At the OFR2 level, Ta₃W₂N₅ (P6̄m2, #187) (on the lattice of Ta3Nb2N5) shows an electronic density of states near the Fermi level (within about 0.2 eV) of 0.366 states/eV per atom.